Calculated properties

interfacial antimony impurity on germanium lattice sites, TiGe₂(010) on Ge(001), at a coverage of 1.24 × 10¹⁴ atoms cm⁻² by r²SCAN (remark: the contact is strongly strained; the reference site may not be converged; an idealized interface; this method failed its lab check) → segregation energy (from the interior of Ge) -1.12 eV, segregation energy (from the interior of TiGe2) -0.38 eV, partition energy (inside TiGe2 less inside Ge) -0.74 eV